Calculated properties

orthorhombic intermetallic Pt4Ni3Cu9 (Amm2), neutral Ni-site vacancy (next to 7 Cu, 1 Ni and 4 Pt), simulation box of 32 atoms
functional: r2SCAN+rVV10
density of electronic states g(E) within roughly 0.4 eV on either side of the Fermi level: 0.594 states/eV per atom
electron spin polarization in an energy window around E_F: -32.74 %
net μ_spin per cell: 5.334 μB
largest single-site spin moment (m_max): 0.890 μB

hexagonal Sc4C2SbTe (P-6m2), (11-20)-oriented surface, film 5.2 angstroms in thickness
functional: TM
density of electronic states g(E) within roughly 0.2 eV on either side of the Fermi level: 0.505 states/eV per atom